First-principles data

Task: estimate the DFT (r2SCAN) result for a free-standing 1.05 nm thick (11-20) film of Pd2Al3 (P-3m1) (5 atomic layers).
Answer: relaxed interlayer distance between layers 1 and 2 from the top 2.067 angstrom, relaxed interlayer distance between layers 2 and 3 from the top 2.108 angstrom and relaxed interlayer distance between layers 3 and 4 from the top 2.108 angstrom

Task: estimate the transition-state theory on HSE06-D3(BJ)//r2SCAN+rVV10 result for the ligand transfer O* + Hacnac → O-H* + acnac* (acnac = 4-iminopent-2-en-2-olate), which hands acnac to a top Hf atom (originally bonded to 6 O) on bare (-111) surface of monoclinic HfO$_2$ (surface unit cell of 1.31 nm²) (remark: not checked against measurements; the barrier may be largely the molecule's release from another site).
Answer: log10 of the rate constant (s⁻¹) from the adsorbed state at 150 °C 9.5, log10 of the rate constant (s⁻¹) from the adsorbed state at 250 °C 10.1 and log10 of the rate constant (s⁻¹) from the adsorbed state at 350 °C 10.6